{"compound": "CuAu-ordered GaAlAs₂", "method": "PBEsol+D3(BJ)", "remark": "doubtful: it includes the strain energy of another functional's geometry", "E − E(R3m) [meV per atom]": 2.34}
{"compound": "rhombohedral perovskite potassium metaniobate", "system": "[11-20], [1-100] shear strain component = +1.5%", "method": "r²SCAN", "strain energy per atom [meV per atom]": 0.672, "shear stress τ [GPa]": 1.090}